1. Al2InP2Sb (Cm, #8), -1.2% uniaxial strain along [100]: HSE06 calculated band-gap energy 1.7 eV
2. KRbLaBiSe4 (P2/m): WC formation energy -1.4 eV atom⁻¹
3. Na3SeO4H (P-43m): SG4 G_VRH 15.35 GPa, E_VRH 40.31 GPa, elastic stiffness constant C11 50.12 GPa, elastic stiffness constant C12 28.89 GPa, elastic stiffness constant C44 19.65 GPa
4. FeSi-type GeRu, -3% uniaxial strain along [001], other dimensions held: PET-OMat-S (machine-learned potential) (remark: without LO-TO splitting) maximum zone-center phonon frequency (no LO-TO splitting) 300 1/cm
5. Br3FHRb5 (Cm, #8), on the lattice of Cs5HBr3F: r2SCAN average nearest-neighbor distance 3.168 Å, Rb-site bond distance averaged over the first neighbor shell 3.392 Å
6. CdCl6CsTl (P312, #149): PBEsol formation energy -1.2 eV atom⁻¹
7. I4Rb2Se (I4/mmm, #139): r2SCAN wavenumber of the lowest-lying optical phonon at the Brillouin zone centre (negative if imaginary) 23.12 1/cm, mean high-frequency relative permittivity 3.809, mean long-wavelength refractive index 1.952
8. CaNi3ZnAl (P2/m), -1.5% uniaxial strain along [100]: BEEF-vdW D(E) averaged from about 0.2 eV below to about 0.2 eV above EF 0.561 states/eV per atom, strain energy per atom 1.365 meV per atom, tension-positive uniaxial stress -1.901 GPa